Within GGA-PBEsol, In on the Zn site in ZnHg2CdTe4 (space group P-42m, #111) (1 of 4 replaced) (remark: doubtful) is found to have a substitution energy of 0.39 eV.